the aqueous equilibrium [MoO(OH)3(H2O)] + C2H8O7P2 ⇌ [MoO(C2H6O7P2)(OH)(H2O)2] + H2O (ligand, in any protonation state: 1-hydroxyethane-1,1-diphosphonate) was studied in r2SCAN-D4/SMD//B3LYP-D4 with 12 explicit outer waters (remark: not checked against measurements, and ωB97M-V/SMD's mean absolute error on binding constants is 2.5 log units), where its log K at 25 °C equals 5.3.
the ligand exchange [Pt(OH)$_{4}$(H$_{2}$O)$_{2}$] + C$_{2}$H$_{5}$NO$_{2}$ → [Pt(C$_{2}$H$_{4}$NO$_{2}$)(OH)$_{3}$(H$_{2}$O)] + 2 H$_{2}$O in water (ligand, in any protonation state: glycinate) was studied in ωB97M-V/SMD//B3LYP-D4 with 12 explicit outer waters (remark: not checked against measurements, and ωB97M-V/SMD's mean absolute error on binding constants is 2.5 log units), where its log K at 25 °C equals 11.8 and its standard free energy of reaction (ΔG°_r, 25 °C) equals -67.1 kJ mol⁻¹.
the reaction [Ti(H$_{3}$SiO$_{4}$)(OH)$_{5}$]²⁻ + H$_{4}$SiO$_{4}$ ⇌ [TiO(H$_{3}$SiO$_{4}$)$_{2}$(OH)$_{2}$]²⁻ + 2 H$_{2}$O in aqueous solution (ligand, in any protonation state: silicate) was studied in ωB97M-V/SMD//B3LYP-D4 with no outer waters (remark: not checked against measurements, and ωB97M-V/SMD's mean absolute error on binding constants is 9.3 log units), where its log K at 25 °C equals 8.6 and its standard free energy of reaction (ΔG°_r, 25 °C) equals -49.3 kJ mol⁻¹.
Within LC-ωPBE-D3(BJ)/SMD//B3LYP-D4 with no outer waters, the ligand exchange [Hf(OH)$_{4}$(H$_{2}$O)$_{2}$] + C$_{4}$H$_{6}$O$_{4}$ → [Hf(C$_{4}$H$_{4}$O$_{4}$)(OH)$_{2}$(H$_{2}$O)$_{2}$] + 2 H$_{2}$O in water (ligand, in any protonation state: succinate) (remark: not checked against measurements, and ωB97M-V/SMD's mean absolute error on binding constants is 9.3 log units) is found to have a log K at 25 °C of 8.5.
Within r2SCAN-D4/SMD//B3LYP-D4 with no outer waters, the solution-phase exchange [SiO(OH)$_{3}$]⁻ + C$_{6}$H$_{6}$O ⇄ [SiO(C$_{6}$H$_{5}$O)(OH)$_{2}$]⁻ + H$_{2}$O (solvent: water) (ligand, in any protonation state: phenolate) (remark: not checked against measurements, and ωB97M-V/SMD's mean absolute error on binding constants is 9.3 log units) is found to have a log K at 25 °C of -2.8.
aqueous-phase ligand substitution ([VO(C$_{2}$H$_{5}$NO$_{2}$)(OH)$_{2}$(H$_{2}$O)$_{2}$]⁺ + C$_{2}$H$_{5}$NO$_{2}$ → [VO$_{2}$(C$_{2}$H$_{5}$NO$_{2}$)$_{2}$(H$_{2}$O)]⁺ + 2 H$_{2}$O) (ligand, in any protonation state: glycinate) was studied in ωB97M-V/C-PCM//B3LYP-D4 with no outer waters (remark: not checked against measurements, and ωB97M-V/SMD's mean absolute error on binding constants is 9.3 log units), where its log K at 25 °C equals 6.7.
Within r2SCAN-D4/SMD//B3LYP-D4 with no outer waters, the aqueous equilibrium [B(C2H3O2)(OH)2] + C2H4O2 ⇌ [B(C2H3O2)2(OH)(H2O)] (ligand, in any protonation state: acetate) (remark: not checked against measurements, and ωB97M-V/SMD's mean absolute error on binding constants is 9.3 log units) is found to have a log K at 25 °C of -6.5.
Within ωB97M-V/SMD//B3LYP-D4 with 12 explicit outer waters, the aqueous equilibrium [Ge(OH)5]⁻ + C7H6O3 ⇌ [Ge(C7H4O3)(OH)3]⁻ + 2 H2O (ligand, in any protonation state: salicylate) (remark: not checked against measurements, and ωB97M-V/SMD's mean absolute error on binding constants is 2.5 log units) is found to have a log K at 25 °C of 7.6 and a standard free energy of reaction (ΔG°_r, 25 °C) of -43.6 kJ mol⁻¹.
the reaction [Hf(OH)$_{2}$(H$_{2}$O)$_{6}$]²⁺ + C$_{6}$H$_{6}$O$_{2}$ ⇌ [Hf(C$_{6}$H$_{4}$O$_{2}$)(H$_{2}$O)$_{6}$]²⁺ + 2 H$_{2}$O in aqueous solution (ligand, in any protonation state: catecholate) was studied in ωB97M-V/C-PCM//B3LYP-D4 with no outer waters (remark: not checked against measurements, and ωB97M-V/SMD's mean absolute error on binding constants is 9.3 log units), where its log K at 25 °C equals 3.7.
the reaction of [NbO(OH)3(H2O)2] with H⁺ and Br⁻ in water to give [NbOBr(OH)2(H2O)2] and H2O was studied in PBE0-D3(BJ)/SMD//B3LYP-D4 with 12 explicit outer waters (remark: not checked against measurements, and ωB97M-V/SMD's mean absolute error on binding constants is 2.5 log units), where its log K at 25 °C equals -1.0.
Within ωB97M-V/SMD//B3LYP-D4 with 12 explicit outer waters, the reaction [TiO(OH)$_{4}$]²⁻ + C$_{2}$H$_{6}$O$_{2}$ ⇌ [TiO(C$_{2}$H$_{4}$O$_{2}$)(OH)$_{2}$]²⁻ + 2 H$_{2}$O in aqueous solution (ligand, in any protonation state: ethylene glycol) (remark: not checked against measurements, and ωB97M-V/SMD's mean absolute error on binding constants is 2.5 log units) is found to have a log K at 25 °C of 4.2 and a standard free energy of reaction (ΔG°_r, 25 °C) of -23.7 kJ mol⁻¹.
Within PBE0-D3(BJ)/SMD//B3LYP-D4 with no outer waters, the reaction [Ti(C$_{2}$O$_{4}$)$_{2}$(OH)$_{2}$]²⁻ + C$_{2}$H$_{2}$O$_{4}$ ⇌ [Ti(C$_{2}$O$_{4}$)$_{3}$]²⁻ + 2 H$_{2}$O in aqueous solution (ligand, in any protonation state: oxalate) (remark: not checked against measurements, and ωB97M-V/SMD's mean absolute error on binding constants is 9.3 log units) is found to have a log K at 25 °C of 7.8.